- calcium hafnium sulfide (CaHfS3) (Pnma), interstitial hydrogen: the study of a defect (r2SCAN, against HSE06's band edges) mid-gap defect formation energy in the most favourable chemical-potential limit 0.96 eV
- ReGa4 (Im-3m), no spin: DFT-r2SCAN enthalpy of formation -0.14 eV atom⁻¹
- GaAs with 1×10¹³ cm⁻³ Ge at +0.3% strain: VASP (PBEsol) (remark: the next with an even envelope) energy gap to the next level 9.98 meV
- MgO: MgO with 1 C, 1 O and 3 H added, and 1 Mg removed, in charge state +1, structure d65815: DFT-r2SCAN E_rel (start = 0) 0.43 eV